Computed values

Formula; Symmetry; Case; Theory; Remark; Result
ScInN2; Pmm2; C substituting for N (site 5 of 6), 16.7% C; PBE0; doubtful; "total spin magnetic moment of the cell 0.333 Bohr magnetons; maximum local spin moment 0.161 Bohr magnetons"
Al₂InP₂As; P3m1; neutral aluminum vacancy defect (next to 1 As and 3 P), 24-atom supercell, elemental reference states; PBEsol; -; ΔE_f 4.54 eV
YLa; P6̄m2; -; PBE; -; density of states within about 0.2 eV of the Fermi energy 1.635 states/eV per atom
InAl₃Sc₂N₆; C2/m; -; LDA; -; conduction-band effective mass 0.34 m₀